Calculated properties

A $\mathrm{Vac_{B}}^{0}$ center in BHf$_2$Te (R$\bar{3}$m) (vs. pure elements, 28 atoms/cell) was studied in PBEsol, where its ΔE$_f$ equals 2.33 eV. Within PBEsol, a $\mathrm{As_{In}}^{0}$ center (site 2 of 2) in indium aluminum arsenide (In$_2$AlAs$_3$) (P6$_3$mc) (vs. pure elements, 36 atoms/cell) is found to have a ΔE$_f$ of 1.43 eV. A $\mathrm{Vac_{Zn}}^{0}$ center (site 2 of 3) in S$_2$Se$_3$TeZn$_6$ (P$\bar{4}$m2) (vs. pure elements, 24 atoms/cell) was studied in r²SCAN+D3(BJ)-ATM (remark: doubtful: the cell, or its vacuum, may be too small for this result), where its ΔE$_f$ equals 2.42 eV. A neutral Cr vacancy in Cr4AlTe8 (F-43m) (26-atom cell, from the pure elements) was studied in r2SCAN, where its ΔE$_f$ equals 2.55 eV. A $\mathrm{Vac_{Pb}}^{0}$ center in lead tin sulfide (PbSnS$_2$) (P3m1) (vs. pure elements, 36 atoms/cell) was studied in rVV10, where its ΔE$_f$ equals 1.44 eV. Within HSE06, a $\mathrm{Vac_{Cu}}^{0}$ center in Ti$_2$CuAl$_3$ intermetallic (R$\bar{3}$m) (vs. pure elements, 48 atoms/cell) (remark: doubtful: it includes the strain energy of another functional's geometry) is found to have a ΔE$_f$ of 1.84 eV. Within HSE06, a neutral H interstitial in YPd6Al (P4/mmm) (32-atom cell, from the pure elements) (remark: doubtful: it includes the strain energy of another functional's geometry) is found to have a ΔE$_f$ of -0.63 eV. A $\mathrm{Ta_{Hf}}^{0}$ center in hafnium tantalum carbide (HfTaC$_2$) (R$\bar{3}$m) (vs. pure elements, 28 atoms/cell) was studied in PBEsol, where its ΔE$_f$ equals 0.83 eV. A $\mathrm{Vac_{Sr}}^{0}$ center (next to 6 Au and 6 Ga) in Sr$_3$Mg$_2$Au$_4$Ga$_2$ intermetallic (P$\bar{3}$m1) (vs. pure elements, 44 atoms/cell) was studied in PET-OMat-S (machine-learned potential), where its ΔE$_f$ equals 2.46 eV. A $\mathrm{Vac_{W}}^{0}$ center (next to 4 Ta and 4 W) in Ta$_2$Nb$_2$W$_7$Mo intermetallic (P3m1) (vs. pure elements, 36 atoms/cell) was studied in HSE06 (remark: doubtful: it includes the strain energy of another functional's geometry), where its ΔE$_f$ equals 4.60 eV. A $\mathrm{Va_{V}}^{0}$ center (14-fold site) in vanadium aluminum carbide (V$_6$Al$_2$C) (Immm) (vs. pure elements, 36 atoms/cell) was studied in HSE06 (remark: doubtful: it includes the strain energy of another functional's geometry), where its ΔE$_f$ equals 3.83 eV. A $\mathrm{Vac_{Au}}^{0}$ center (next to 10 Au and 2 Bi) in Au$_7$Bi intermetallic (Fm$\bar{3}$m) (32-atom supercell, Au-rich conditions) was studied in r²SCAN+rVV10, where its ΔE$_f$ equals 0.18 eV. A $\mathrm{Ag_{Zn}}^{0}$ center (site 2 of 3) in Ba$_2$MgAg$_3$Zn$_4$ intermetallic (P$\bar{4}$m2) (vs. pure elements, 30 atoms/cell) was studied in HSE06 (remark: doubtful: it includes the strain energy of another functional's geometry), where its ΔE$_f$ equals -0.04 eV. A $\mathrm{Vac_{Ta}}^{0}$ center in hafnium tantalum niobium carbide (Hf$_2$Ta$_2$NbC$_5$) (I4/mmm) (vs. pure elements, 50 atoms/cell) was studied in MS-PBEl (remark: doubtful: it includes the strain energy of another functional's geometry), where its ΔE$_f$ equals 4.60 eV. A neutral Hf-on-Ru antisite in Hf2MoRu (P4/mmm) (32-atom cell, from the pure elements) was studied in PBEsol, where its ΔE$_f$ equals 2.13 eV. Within LDA, a $\mathrm{Hf_{Mg}}^{0}$ center in MgHfNi$_4$ intermetallic (F$\bar{4}$3m) (vs. pure elements, 24 atoms/cell) (remark: doubtful: it includes the strain energy of another functional's geometry) is found to have a ΔE$_f$ of -0.51 eV. Within r²SCAN+SOC, a $\mathrm{Vac_{Ba}}^{0}$ center in barium palladium tin phosphide (Ba$_2$Pd$_6$SnP) (R$\bar{3}$m) (vs. pure elements, 30 atoms/cell) (remark: doubtful: it includes the strain energy of another functional's geometry) is found to have a ΔE$_f$ of 3.66 eV. A $\mathrm{Vac_{Cl}}^{0}$ center in a sheet of ClHgTe (vs. pure elements, 36 atoms/cell) was studied in PBEsol, where its ΔE$_f$ equals 2.37 eV. A $\mathrm{H_{i}}^{0}$ center in 2H-Se$_2$V (P6$_3$/mmc) (24-atom supercell, V-rich conditions) was studied in N12 (remark: doubtful: it includes the strain energy of another functional's geometry), where its ΔE$_f$ equals -0.17 eV. A $\mathrm{Al_{Cu}}^{0}$ center (site 2 of 2) in Ru$_2$Cu$_3$Al$_{10}$ intermetallic (P$\bar{1}$) (vs. pure elements, 30 atoms/cell) was studied in PBEsol, where its ΔE$_f$ equals 0.88 eV. A $\mathrm{Vac_{In}}^{0}$ center (next to 2 Zn) in Sr$_2$ZnIn$_2$ intermetallic (C2/m) (vs. pure elements, 30 atoms/cell) was studied in BEEF-vdW (remark: doubtful: it includes the strain energy of another functional's geometry), where its ΔE$_f$ equals 1.09 eV. A neutral Al vacancy in Ca3Pd4Al4 (I-42m) (33-atom cell, from the pure elements) was studied in PBEsol, where its ΔE$_f$ equals 1.41 eV. Within rev-vdW-DF2, a $\mathrm{Vac_{At}}^{0}$ center in AgAt (F$\bar{4}$3m) (32-atom supercell, At-rich conditions) (remark: doubtful: it includes the strain energy of another functional's geometry) is found to have a ΔE$_f$ of 1.54 eV. Within LDA, a $\mathrm{La_{Ca}}^{0}$ center in calcium lanthanum nitride (CaLaN$_4$) (C2) (vs. pure elements, 24 atoms/cell) (remark: doubtful: it includes the strain energy of another functional's geometry) is found to have a ΔE$_f$ of -1.15 eV.